{"formula": "α-PbO2-type TiO2 with 1 Er for Ti and 1 Ta for Ti in 16 formula units", "case": "lowest arrangement found, stress-free, space group P1", "xc": "r2SCAN+rVV10", "remark": "not checked against measurements; the α-PbO2-type cell's phonons weren't tested", "average bond length at the Ti sites [Å]": 1.940, "Ti effective coordination number": 5.5, "average bond length at the Ta sites [Å]": 1.979, "Ta effective coordination number": 5.7, "average bond length at the Er sites [Å]": 2.177, "Er effective coordination number": 5.8}
{"formula": "rutile-type TiO₂ with 2 Ga and 1 Mo substituted on the Ti sublattice per 16-formula-unit cell", "case": "most stable ordering identified (Cm), optimized at zero stress", "xc": "r2SCAN+rVV10", "remark": "not checked against measurements", "average bond length at the Ti sites [Å]": 1.949, "shortest Ti–X bond (X = any bonded atom) [Å]": 1.809, "Ti effective coordination number": 5.8, "max. Ti displacement from ideal site [Å]": 0.18, "average bond length at the Ga sites [Å]": 1.970, "shortest Ga–X bond (X = any bonded atom) [Å]": 1.943}